First-principles data

crystal, symmetry, system, method, remark, result
A-type Y2O3, P-3m1, "(10-11) surface, 11.1 Å film", DFT-PBEsol, -, ionization potential 1.9 eV
Be2SeTe, #122, "substitutional iodine on the tellurium site, 1 out of 16", r2SCAN+rVV10, doubtful: it includes the strain energy of another functional's geometry, substitution energy 1.7 eV
CoCu3Al4, #123, "substitutional silicon on the aluminum site (next to 6 Al and 8 Cu), 1 out of 16", SOGGA, -, density of states within about 0.4 eV of the Fermi level 0.313 states/eV per atom; spin polarisation near the Fermi level -7.43 %; net spin moment of the cell 1.415 μB; largest spin moment on one atom 0.404 μB
tribarium silicate, #140, "substitutional germanium on the oxygen site (next to 6 Ba), 1 out of 20", DFT-r2SCAN, doubtful, largest spin moment on one atom 1.012 μB
Ba3SrMg8, #156, "neutral strontium-on-barium antisite defect (next to 3 Ba, 12 Mg and 1 Sr), vs. pure elements, 36 atoms/cell", SCAN, doubtful: it includes the strain energy of another functional's geometry, formation energy 0.0 eV
Ba3Al5, P63/mmc, "neutral Al vacancy (10-fold site), 32-atom cell, Al-rich", DFT-HSE06, doubtful: it includes the strain energy of another functional's geometry, formation energy 1.7 eV
Zr2TaNbSe4Te4, #12, -, rVV10, -, calculated band gap 0.0 eV
RuPd3Si3Ge, Pm, -, DFT-HSE06, -, density of states within about 0.4 eV of the Fermi level 0.191 states/eV per atom
Lu2TiO5, #63, "(001) slab, d_slab = 5.1 Å", HSE03, -, electron affinity 1.4 eV
TiCo2Al2, -, "slab cut parallel to the (100) plane, about 11 Å thick, with ruthenium in place of the outermost aluminum", DFT-PBEsol, -, density of states within about 0.2 eV of the Fermi level 1.034 states/eV per atom; spin polarisation near the Fermi level -11.66 %; largest spin moment on one atom 1.336 μB
aluminum oxychloride, -, "neutral oxygen vacancy in a sheet, supercell size: 24 atoms", DFT-HSE06, -, electron affinity 3.7 eV
SrZnBiSb, #139, "(100) slab, d_slab = 9.0 Å", r2SCAN+SOC, doubtful: it includes the strain energy of another functional's geometry, surface energy 0.5 J/m2
Zr5Sn3P, #193, -, DFT (LDA), -, density of states within about 0.4 eV of the Fermi level 0.534 states/eV per atom
Bi4SeS2, #12, -, N12, doubtful: it includes the strain energy of another functional's geometry, energy of mixing from Bi4Se3 and Bi4S3 in the R-3m structure 14.08 meV/atom
Ti4CuAl, P4/mmm, "neutral Cu-on-Ti antisite (next to 4 Al and 8 Ti), 24-atom cell, from the pure elements", MACE-MPA-0 (machine-learned potential), -, formation energy 0.7 eV
LuCuAl, #157, "neutral aluminum-on-lutetium antisite defect, vs. pure elements, 27 atoms/cell", r2SCAN+SOC, -, formation energy 1.3 eV
Pt3Ni5, C2/m, "Fe substituting for Ni (next to 9 Ni and 3 Pt), 1 in 15", DFT-r2SCAN, -, substitution energy -0.5 eV
Zr3Ir2NiZn2Ga, Cm, "neutral Ni-on-Zn antisite, 27-atom cell, from the pure elements", DFT-HSE06, doubtful: it includes the strain energy of another functional's geometry, formation energy 0.8 eV
Zr2Co2Al, Immm, "(010) surface, 13.0 Å film", DFT-PBEsol, -, surface energy 2.3 J/m2
WPt3Ni, -, "(010) film, about 14 Å thick (on the ordered crystal's own axes)", TASK, -, density of states within about 0.2 eV of the Fermi level 0.806 states/eV per atom
USi, Pnma, "(010) surface, 3.5 Å film", BEEF-vdW, -, calculated band gap 0.0 eV
MnFe2Si, #225, "substitutional bismuth on the iron site, 1 out of 16", DFT-PBEsol, -, density of states within about 0.4 eV of the Fermi level 0.889 states/eV per atom; spin polarisation near the Fermi level 68.68 %; net spin moment of the cell 27.01 μB; largest spin moment on one atom 2.429 μB
CoPdAu2Ni3, Imm2, -, DFT-PBEsol, -, lattice constant a 2.699 Å; lattice constant b 3.462 Å; lattice constant c 19.48 Å; density 13.42 g/cm³; mean distance to the nearest neighbour 2.499 Å; mean distance from Pd to its 12 nearest neighbours 2.727 Å
Zr5GaSn2, #140, -, BLYP, -, density of states within about 0.4 eV of the Fermi level 0.988 states/eV per atom